DFT results

| crystal | symmetry | functional | strain at the best simple match to Ge(001) that keeps its symmetry [%] |
|---|---|---|---|
| tetragonal SrHfO3 | I4/mcm | r2SCAN meta-GGA | 1.2 |